Calculated properties

Ca<sub>2</sub>Au<sub>4</sub>CdSn (Amm2, no. 38) by DFT (r2SCAN) => calculated band gap 0.00 eV
Rb<sub>2</sub>TlLu<sub>2</sub>F<sub>9</sub> (P-3m1, no. 164) by hybrid DFT (HSE06) => calculated band gap 6.63 eV
B<sub>36</sub>O<sub>5</sub> (Cm, no. 8) by DFT (r2SCAN) => calculated band gap 2.76 eV
Sr<sub>2</sub>Bi<sub>2</sub>O<sub>3</sub>S<sub>2</sub> (C2, no. 5) by hybrid DFT (HSE06) => calculated band gap 2.53 eV
Rb2TlSb (Fm-3m) by r2SCAN+rVV10 => calculated band gap 0.77 eV
CdHfF<sub>6</sub> (Fm-3m, no. 225) by r2SCAN+U => calculated band gap 6.67 eV
elpasolite cesium sodium gadolinium chloride by DFT (PBE) => calculated band gap 2.92 eV
Te<sub>7</sub>SCl<sub>2</sub> (P1, no. 1) by hybrid DFT (HSE06) => calculated band gap 1.46 eV
Ba<sub>2</sub>AsCl (Fd-3m, no. 227) by r2SCAN+rVV10 => calculated band gap 1.20 eV
Na2H2S3O10F2 (C2) by an optimally tuned hybrid => calculated band gap 11.04 eV
NaGaBr<sub>2</sub>Cl<sub>2</sub> (Fmm2, no. 42) by hybrid DFT (HSE06) => calculated band gap 5.05 eV
Be2AlF7 (R-3m) by DFT (r2SCAN) => calculated band gap 8.70 eV
BaAu2SnSe4 (I222) by hybrid DFT (HSE06) => calculated band gap 1.42 eV
CoCrBr4 (P21212) by r2SCAN+U+rVV10 => calculated band gap 1.34 eV
SrCoCl<sub>4</sub> (I4<sub>1</sub>/a, no. 88) by r2SCAN+U => calculated band gap 3.73 eV
TmScF<sub>6</sub> (P-6, no. 174) by hybrid DFT (HSE06) (remark: 4f levels left out) => calculated band gap 8.93 eV
CsK<sub>2</sub>YF<sub>6</sub> (F-43m, no. 216) by hybrid DFT (HSE06) => calculated band gap 8.28 eV
Cs<sub>3</sub>TlF<sub>6</sub> (I4/mmm, no. 139) by hybrid DFT (HSE06) => calculated band gap 5.12 eV
NaBeH3 (P212121), start: r²SCAN by GW (G0W0@r2SCAN) => calculated band gap 8.20 eV
TcClF<sub>3</sub> (P-4c2, no. 116) by hybrid DFT (HSE06) => calculated band gap 3.02 eV
PdInGa (P4/nmm, no. 129) by DFT (r2SCAN) => calculated band gap 0.00 eV
RbPrSe<sub>2</sub> (P6<sub>3</sub>/mmc, no. 194) by DFT (PBE) (remark: 4f levels left out) => calculated band gap 1.94 eV
AgNiF<sub>3</sub> (Cmcm, no. 63) by hybrid DFT (HSE06) => calculated band gap 3.72 eV
LaSbTe (Pnma, no. 62) by DFT (PBE) => calculated band gap 0.00 eV
KBiTi<sub>2</sub>O<sub>6</sub> (Pmm2, no. 25) by hybrid DFT (HSE06) => calculated band gap 4.34 eV; vs measured: K0.5Bi0.5TiO3 (alloy, P4mm): optical gap = 3.01 eV (ceramic, direct, UV-visible)
CaZnF4 (I41/a) by hybrid DFT (HSE06) => calculated band gap 7.84 eV
Ba<sub>3</sub>NiRuSbO<sub>9</sub> (P-3m1, no. 164) by r2SCAN+U => calculated band gap 1.30 eV
DyCrB<sub>4</sub> (Pbam, no. 55) by DFT (PBEsol) (remark: 4f levels left out) => calculated band gap 0.05 eV
anti-K2NiF4-type Ca<sub>4</sub>As<sub>2</sub>O by DD-r2SCANH with spin-orbit coupling => calculated band gap 2.21 eV
HgCdS2 (I-42d) by r2SCAN+rVV10 => calculated band gap 0.62 eV
ZrSeS (P-3m1, no. 164) by hybrid DFT (HSE06) => calculated band gap 1.32 eV; vs measured: band gap = 1.46 eV (single crystal, n-type, approximate)
W<sub>4</sub>CrSi<sub>2</sub>B (I4/mcm, no. 140) by DFT (r2SCAN) => calculated band gap 0.00 eV